DFT results

At the LDA on r²SCAN+rVV10 geometries level, a free-standing (101) slab of tetragonal (P42/nmc) ZrO2 with 6 cation layers (indexed on a 3.6 × 3.6 × 5.2 Å cell, bare, doped with 1 Ta for Zr and 1 N for O per 45 Å² cell, dopants in the middle layers) (remark: not checked against measurements) shows a solution energy, taking up monoclinic TaON and giving off monoclinic ZrO2 of 0.760 eV per Ta and a vacuum-level step change abs(ΔE_vac(doped) − ΔE_vac(undoped)) of 0.08 eV.

At the HSE level, the W_{Hf}–V_{Zr} center in HfO4Zr [Pc] (polar orthorhombic phase, Hf and Zr in alternate (001) planes, charge -1, spin 1/2, about C1 symmetry, nucleus: Hf with 7 O at 2.01 to 2.29 Å, 4.18 Å from the atom with the most spin) (remark: this charge is never the stable one; the isotropic part lacks core polarization) shows a ¹⁷⁷Hf HFC principal value Aii (lowest in magnitude) of 14.7 MHz, a ¹⁷⁷Hf A-tensor eigenvalue of intermediate magnitude of 14.8 MHz and a principal component of A(¹⁷⁷Hf) with the largest absolute value of 23.2 MHz.

According to r²SCAN+rVV10//rev-vdW-DF2, the reaction HfH(NH)Cl* → HfH(NH)* + Cl* on Hf/N-terminated HfN(100) (remark: this method puts whole depositions too far uphill) has an energy of reaction with all species adsorbed separately of 0.48 eV.

At the HSE06 on r²SCAN geometries level, the recoil ejection of Ga(OH) from the surface of GaN(0001), with OH on three in four of the top Ga atoms and H2O on the rest (kick along the outward normal to the group Ga(OH) as a whole, which has 3 Ga-N bonds to the surface and whose Ga lies 2.34 Å below the highest atom, 1.05 nm² cell at 0 K) (remark: not checked against measurements) shows a neutral Ga(OH) removal energy at frozen geometry of 7.30 eV.

According to HSE06 ΔSCF, a C atom (bonded to 1 N at 1.54 Å and 3 Si at 1.92 to 2.08 Å; bonded to the added N; 1.3 Å into the 4H-SiC from the interface at the Si face (0001) of 4H-SiC) at a Si dangling bond (backed by three C) with N in place of the Si (charge +1; spin moment 1 μB; 1.2 Å into the 4H-SiC from the interface at the Si face (0001) of 4H-SiC) in a stack of SiO2 on the polar faces of 4H-SiC (remark: atoms' shifts narrowly missed their lab check; one small model of the interface; the mean of any spin-split line) has a C 1s chemical shift relative to the same atom in the absence of the defect of 2.33 eV.

At the rev-vdW-DF2 level, Ir(hfac)(CO)2 adsorbed on Ir(111) precovered with 6.2 CH3 per nm² (1.61 nm² cell, hfac: hexafluoroacetylacetonate) (remark: this method missed its lab check on clean surfaces) shows a binding energy to the surface (negative if bound) of -1.78 eV and a change in adsorption energy relative to the clean surface (positive = weaker binding) of 1.07 eV.

At the ωB97X-D3(BJ) level, gaseous Co(EtCp)(SiH3) shows a dipole moment μ of 3.12 D.

According to PBEsol ΔSCF on HSE06 geometries, an O atom (bonded to 1 Ga at 1.89 Å, 2 Zn at 2.05 to 2.06 Å and 1 In at 2.29 Å; 2.5 Å from the defect's centre; 5.7 Å into the amorphous InGaZnO4 from the other interface) at an O vacancy (charge 0; 6.4 Å into the amorphous InGaZnO4 from the interface) in a stack of amorphous Al2O3/amorphous InGaZnO4 heterostructure (remark: atoms' shifts narrowly missed their lab check; one small model of the interface) has an O 1s chemical shift relative to the same atom in the absence of the defect of 0.30 eV, a contribution of initial-state effects to the oxygen 1s XPS shift compared with the same atom without the defect of 0.56 eV and a final-state relaxation contribution to the O 1s BE shift vs. the same atom with no defect of -0.26 eV.

According to harmonic transition-state theory on rev-vdW-DF2, the reaction Si3H8* → SiH3SiHSiH3* + H* on Ni/Si-terminated NiSi(111) precovered with 1.9 (EtCp) per nm² (1.54 nm² cell) (remark: this method missed its lab check on clean surfaces' barriers) has a 200 °C forward rate constant, log10(k/s⁻¹) of 12.3, a 300 °C forward rate constant, log10(k/s⁻¹) of 12.3, a 400 °C forward rate constant, log10(k/s⁻¹) of 12.3, a log10(k_rev/s⁻¹) at 300 °C, per site at unit coverages of 1.1 and a log10(reaction probability per collision from the gas) at 300 °C, site blocking by the layer ignored of -0.2.

According to HSE06 on r²SCAN geometries, InP (F-43m) with Hg on 6.25% of the In sites (1.2×10²¹ cm⁻³) (periodic array of neutral dopants, at the undoped r2SCAN+rVV10 lattice, no spin-orbit coupling) (remark: this method missed its lab check) has a theoretical band gap change of the undoped host at the same hole concentration in a jellium background of -0.009 eV, an absorption-edge blueshift for the pristine host with as many holes and a uniform compensating background of 0.531 eV, an optical effective mass of the undoped host with the same number of holes in a jellium background of 0.523 m_0 and an unscreened plasma energy of the undoped host at the same hole concentration with a jellium background of 1.80 eV.

According to rev-vdW-DF2//r²SCAN+rVV10, the etch reaction SnF4(s) + 3 H2O(g) → SnF(OH)3(g) + 3 HF(g) of crystalline SnF4 [I4/mmm] (remark: only r2SCAN+rVV10 has a lab check's verdict) has an overall reaction energy, normalized per atom removed of 2.18 eV.

At the B3LYP-D4/C-PCM level, Int2 (Si(OH)3-Ge(GeH3)3 + HF, Si–Ge cleavage, SiGe cluster model, aq.) (3 further explicit waters, etchant at 1 mol/L, associative path; at this point: with the bond broken and a new group on the center) shows a d(Si–Ge) for the bond to the leaving group of 4.112 Å, an interatomic distance between Si and F in the new bond of 1.607 Å and an angle subtended at the central atom by the added group and the leaving group of 151 degrees.

At the optB88-vdW on rev-vdW-DF2 geometries level, an ordered monolayer of the thiol C7H8S (R-SH → RS* + ½ H2, R = benzyl) on bare (111)-oriented silver surface (3.97 molecules per nm², 2 per cell) (remark: this kind of calculation missed its lab check; without the metal adatoms that real thiolates bind; such changes were mostly too negative; noisy by about 0.05 eV) shows a change in work function after coating (Δφ) of -0.59 eV.

According to r²SCAN on HSE06 geometries, Tc replacing Hf in monoclinic HfO2 (charge -1, spin 1, about C1 symmetry, nucleus: O with 3 Hf at 2.08 to 2.13 Å, 2.66 Å from the atom with the most spin) (remark: in a test radical the isotropic part was over 25% off the all-electron value) has an isotropic part of the ¹⁷O hyperfine tensor of -16.1 MHz and an anisotropic ¹⁷O hyperfine coupling constant b (A∥ = a + 2b) of -3.21 MHz.

At the r²SCAN on r²SCAN+rVV10 geometries level, a Hf atom (bonded to 4 Cl, and to F of the surface) of intact adsorbed HfCl4 on fluorinated anatase TiO2(101), with 5.2 terminal F and 5.2 bridging F per nm² (coverage 0.86 per nm²) shows a ground-state Bader charge of Hf of 2.37 e, a Bader atomic charge q(Hf) in the core-hole final state, hole charge counted of 2.39 e and a Bader electrons gained by the adsorbate upon core-hole creation (overestimates the charge transfer) of 0.08.

According to HSE, the Mg_{Al}–Mg_{Al} center in wurtzite AlN [P63mc] (charge -1, spin 1/2, about Cs symmetry, nucleus: N with 3 Al at 1.84 to 1.87 Å and 1 Mg at 2.01 Å, 3.23 Å from the atom with the most spin, mean of 2 alike) has a principal component of A(¹⁴N) with the smallest absolute value of 0.04 MHz, a ¹⁴N HFC principal value Aii (second largest in magnitude) of 0.05 MHz, a ¹⁴N HFC tensor principal value of greatest magnitude of 6.46 MHz and a core contribution to A_iso(¹⁴N) of -2.02 MHz.